First-principles data

[HSE06-D3(BJ)//r²SCAN+rVV10] hydroxylated α-Al2O3(0001), with 15.3 bridging OH per nm², reaction O-H* + AlEt3 → O-AlEt2* + C2H6 (first ligand exchange), 1.37 nm² cell (remark: r2SCAN+rVV10 missed its lab check on barriers; a higher saddle may lie on the way): activation barrier (from the adsorbed state) = 0.71 eV, transition-state energy (relative to the separated reactants) = -1.19 eV, reverse barrier (from the adsorbed products) = 1.60 eV
[r²SCAN+rVV10] otherwise clean Si(001)-(2×1) with all first-layer atoms being Ge, reaction SiH2* → SiH* + H* (decomposition of an adsorbed fragment; the group's H moves to a surface Ge atom that is two bonds from its site) bridging the two atoms of one dimer (Ge and Ge), lateral cell area of 2.36 nm² (remark: this method missed its lab check on barriers; the path was followed in a higher electronic state): activation barrier = 1.31 eV, reverse barrier = 0.82 eV
[HSE06-D3(BJ)//r²SCAN+rVV10] stepped (000-1) surface of 4H-SiC (bilayer step height), all other surface sites capped by H, reaction Br* + H* → HBr(g) (recombinative desorption) at an atom of a step's edge and the lower terrace's nearest (Si-Br and C-H), lateral cell area of 2.62 nm² (remark: r2SCAN+rVV10 missed its lab check on barriers; a spin crossing wasn't calculated): activation barrier = 4.34 eV
[HSE06-D3(BJ)//r²SCAN+rVV10] 2×1 reconstruction of the clean Ge(001) surface, reaction SiH4(g) → SiH3* + H* (dissociative adsorption; SiH3 goes to the P atom and H to the Ge atom) at the two atoms of one dimer (bare Ge and bare P), lateral cell area of 2.56 nm² (remark: r2SCAN+rVV10 missed its lab check on barriers; its electronic state is in doubt): activation barrier (from the adsorbed state) = 0.55 eV, transition-state energy (relative to the separated reactants) = 0.00 eV, overall barrier (largest rise from any state to a later one) = 0.55 eV